Calculations on a film of Ir(001) on HfO2(101) (tetragonal zirconia type) with r²SCAN+rVV10 yield an interface distance d_int of 1.38 Å.

With r²SCAN+rVV10, we obtain for a film of In(101) on tugarinovite-type MoO2(010) an interface distance d_int of 2.25 Å.

With r²SCAN+rVV10, we obtain for a film of Ru(0001) on wurtzite-type ZnO(11−20) an interface distance d_int of 2.09 Å.

Calculations on a film of Co(0001) on rock salt-type ZrC(110) with r²SCAN+rVV10 yield an interface distance d_int of 1.32 Å.